{"compound": "O hop in model B, entry 33 (Si(001)/SiO₂ interface, path Si(0)-Si(+2)-NH with NH replacing O, r(Si-Si) = 2.37 Å, θ(Si-O-Si) = 143°) at ε = +1.0%", "method": "r²SCAN (CP2K, on a learned potential's structure)", "formation energy referenced to the atom in crystalline Si [eV]": -1.45, "total-energy change for the migration step [eV]": 4.27}
{"compound": "As hop along an interfacial Si(III)-O-Si(III) unit in Si(001)/SiO₂ with interface roughness (across site 21, bridge angle 146°)", "method": "PET-MAD (a learned potential)", "formation energy referenced to the atom in crystalline Si [eV]": 4.05, "migration barrier height ΔEm [eV]": 0.328}
{"compound": "Pb hopping along O-Si⁴⁺-O at a Si(110)/SiO2 interface, model A (around 8: Si-O-Si 129° and 153°) at +5.0% strain", "method": "PET-MAD (a learned potential)", "formation energy referenced to the atom in crystalline Si [eV]": 1.86, "total-energy change for the migration step [eV]": -0.918}
{"compound": "Si hopping along Si⁰-Si¹⁺-O at a Si(110)/SiO2 interface, model D (entry 16: Si-Si 2.34 Å, Si-O-Si 128°)", "method": "PET-MAD (a learned potential)", "formation energy referenced to the atom in crystalline Si [eV]": 3.49, "total-energy change for the migration step [eV]": -1.58}